Simulation summary

CsRbSnI6 [P42/mmc] by GGA-PBEsol => density 4.796 g/cm³, mean distance to the nearest neighbour 3.135 Å, lattice constant a 8.169 Å, lattice constant c 11.40 Å
InGaNSb [P4/mmm, tetragonal] by GGA-PBEsol => density 7.299 g/cm³, mean distance to the nearest neighbour 2.578 Å, lattice constant a 3.759 Å, lattice constant c 5.156 Å, mean distance from the N site to its 8 nearest neighbours 2.899 Å
HfZr6GeO16 [C2, monoclinic] by GGA-PBE => density 6.398 g/cm³, mean distance to the nearest neighbour 1.999 Å, lattice constant a 11.79 Å, lattice constant b 5.092 Å, lattice constant c 10.17 Å, β of the conventional cell 116.2 °
Pt3Cu2 [P-3m1, trigonal] by GGA-PBE => density 15.43 g/cm³, mean distance to the nearest neighbour 2.522 Å, lattice constant a 4.157 Å, lattice constant c 5.122 Å, mean distance from the Pt site to its first shell of neighbours 2.717 Å